Compound	Space group	System	Method	Remark	Result
La4Ni3O8	I4/mmm	V substituting for Ni (site 1 of 2), 1 in 6	r²SCAN	-	density of states within about 0.4 eV of the Fermi energy 0.151 states/eV per atom; spin polarisation in the vicinity of the Fermi level 51.56 %; total magnetic moment per cell 7 μ_B
monoclinic La4SbAs2Te	P2/m	neutral missing La atom (VLa) (next to 3 As, 1 Sb and 2 Te), calculated in a cell of 32 atoms	r2SCAN+D3(BJ)	-	density of states within about 0.4 eV of the Fermi energy 0.166 states/eV per atom
(100)-oriented orthorhombic Mg3ZnO4 surface	Imm2	8.7 Å slab	HISS	-	calculated electronic band gap 4.70 eV
(010)-oriented rhombohedral MgHg4Te5 surface	R3m	6.9 Å slab	HISS	doubtful: the cell's symmetry or starting geometry may have kept it from a lower structure	ionization energy 5.66 eV
ullmannite-type IrSbSe	-	Ru replacing Ir (RuIr), 1 of 8 replaced	HSE06	-	ΔE_sub 1.33 eV
orthorhombic Mg5Zr3Ta	Imm2	-	PET-OMAD-S (machine-learned potential)	-	volume 21.6 Å³ per atom
InGa2Al3P6	P3m1	neutral Al vacancy (site 3 of 3), 48-atom cell, from the pure elements	r²SCAN	-	E_form 5.11 eV
Co2SnGe	P21/c	(001) surface, 5.4 Å film	HISS	-	net magnetization 0.87 μ_B/atom